Computed values

| Crystal | Symmetry | Case | Theory | Remark | Result |
|---|---|---|---|---|---|
| AuTaS2 | P63/mmc, hexagonal | recoil-free γ-ray resonance absorption by gold-197 | DFT-r2SCAN | - | electric quadrupole splitting at the gold nucleus -4.11 mm/s; electric field gradient V_zz at Au -38.7 ×10²¹ V/m²; electric field gradient asymmetry η at the gold nucleus 0.00 |
| Ba12Pd6Sn | Im-3 | - | DFT-r2SCAN | - | calculated band gap 0.00 eV |
| Fm-3m PbSe (100) contacted by R-3m Y2C (0001) | - | - | r2SCAN+rVV10 with HSE06 band edges | this method failed a lab check: a barrier's change between two metals on one substrate | barrier height Φ_Bn 0.17 eV; barrier height Φ_Bp -0.01 eV |
| B2 CoAl | Pm-3m | - | DFT-r2SCAN | - | ε′(633 nm) 2.1 |
| LiH3As2O7 | C2/m | holes | HSE06+SOC | The holes are so heavy that they may hop rather than move in bands, which the calculation assumes | maximum S²σ/τ at room temperature 4.8 ×10¹⁰ W/(m K² s); maximum S²σ/τ at 600 K 7.5 ×10¹⁰ W/(m K² s); maximum S²σ/τ at 900 K 8.4 ×10¹⁰ W/(m K² s) |
| Ba2AuZn6Al | C2/m, monoclinic | recoil-free γ-ray resonance absorption by gold-197 | DFT-r2SCAN | - | electric quadrupole splitting at the gold nucleus 1.38 mm/s; electric field gradient V_zz at Au 11.8 ×10²¹ V/m²; electric field gradient asymmetry η at the gold nucleus 0.81 |
| Sb (0001)/1L Bi2Se3 contact | - | - | r2SCAN+rVV10 with HSE06 band edges | this method failed a lab check: a barrier's change between two contacts, against spectra | barrier height Φ_Bn -0.856 eV; barrier height Φ_Bp 1.628 eV |
| GdxY1−xNbO4 (x = 0.75) | C2/c, monoclinic | random-alloy phase | DFT-r2SCAN | - | net spin magnetic moment per atom 0.00 μB per atom |
| VCrPt2 | Cmmm, orthorhombic | - | DFT-r2SCAN | - | electric field gradient V_zz at V -0.35 ×10²¹ V/m²; electric field gradient asymmetry η at the vanadium nucleus 0.74; V NQCC (absolute value) 0.443 MHz; highest ν_NQR(V) 0.089 MHz; electric field gradient asymmetry η at the chromium nucleus 0.68 |
| non-crystalline Si42.86N57.14 | - | Si-site Ni | DFT-HSE06 | this method missed its lab check in oxides; a learned potential made the glass | 1σ site-to-site variation in the vertical trap level above E_V, charge state change -1 to -2 0.30 eV; 1σ site-to-site variation in the vertical trap level above E_V, charge state change -2 to -1 0.22 eV; 1σ site-to-site variation in the vertical trap level above E_V, charge state change -3 to -2 0.50 eV |
| Sc3Pt2Sn3 | P-62m, hexagonal | - | DFT-r2SCAN | - | electric field gradient V_zz at Pt 13.5 ×10²¹ V/m²; electric field gradient asymmetry η at the platinum nucleus 0.00 |
| Ir2Pt | P-3m1, trigonal | recoil-free γ-ray resonance absorption by iridium-193 | DFT-r2SCAN | - | electric quadrupole splitting at the iridium nucleus 0.34 mm/s; electric field gradient V_zz at Ir 2.18 ×10²¹ V/m²; electric field gradient asymmetry η at the iridium nucleus 0.00 |
| SrYAgTe2Se | Cmcm, orthorhombic | - | HSE06+SOC | - | undoped Seebeck coefficient α at 600 K (scattering rate ∝ DOS) -48 μV K⁻¹ |
| YSnTe | P4/nmm | - | r2SCAN+rVV10 | - | visible light transmittance of a 10 nm film 52 % |
| ordered W0.5Mo0.5S2 | Cmm2, orthorhombic | S-site F, 4e site (0, 0.12, 0.33) | DFT-HSE06 | - | acceptor level (0/-1) above E_v 1.27 eV; acceptor level (0/-1) below E_c 0.26 eV |
| cinnabar-type HgSe | - | conduction-band electrons | r2SCAN+SOC | The undoped crystal's own electrons and holes change the coefficient by 10 μV/K or more up to 10¹⁸ per cm³ at 900 K, and the second set's often at heavier doping and lower temperature too. Those values hang on the gap, and on giving electrons and holes the same relaxation time. r2SCAN usually makes a gap too narrow. HSE06 gives these bands a gap of 1.40 eV | maximum S²σ/τ at 900 K for abs(S) ≥ 100 μV/K 38 ×10¹⁰ W/(m K² s) |
| TiCoAl2 | P4/mmm, tetragonal | - | r2SCAN+SOC | - | magneto-crystalline anisotropy energy density K_MCA 0.0065 MJ/m³; magnetic anisotropy ΔE 0.0011 meV per magnetic atom |
| Nb3Fe8Pt | R3m, rhombohedral | - | r2SCAN+SOC | - | magneto-crystalline anisotropy energy density K_MCA -2.05 MJ/m³; magnetic anisotropy ΔE -0.26 meV per magnetic atom |
| Al (111) bonded to ζ-Fe2N-type Mo2C (101) | - | - | r2SCAN+rVV10 | this method failed its lab check | interfacial work of separation 3.27 J/m²; work of adhesion (lesser of the work of separation and twice the metal surface energy) 2.06 J/m²; θ_c 0 deg |
| KAuF6 | R-3m, rhombohedral | recoil-free γ-ray resonance absorption by gold-197 | DFT-r2SCAN | - | electric quadrupole splitting at the gold nucleus 0.06 mm/s; electric field gradient V_zz at Au 0.59 ×10²¹ V/m²; electric field gradient asymmetry η at the gold nucleus 0.00 |
| Tl5AuBr8 | I-4 | - | r2SCAN+rVV10 | - | electric field gradient V_zz at Au 1.70 ×10²¹ V/m²; electric field gradient asymmetry η at the gold nucleus 0.00; Au NQCC (absolute value) 22.5 MHz; highest ν_NQR(Au) 11.3 MHz |
| hexagonal perovskite Ba5Ta4O15 | - | Ta-site W, 2c site (0, 0, 0.31), most favorable growth conditions for this defect | r2SCAN with HSE06 band edges | further charges may be stable | formation energy (E_F = E_g/2) -1.23 eV |
| BaLa2Ir | R3m, rhombohedral | - | DFT-r2SCAN | - | net spin moment 0.00 μB per atom |
| RbAuPaSe3 | Cmcm, orthorhombic | recoil-free γ-ray resonance absorption by gold-197 | r2SCAN+rVV10 | - | electric quadrupole splitting at the gold nucleus -1.09 mm/s; electric field gradient V_zz at Au -10.2 ×10²¹ V/m²; electric field gradient asymmetry η at the gold nucleus 0.21 |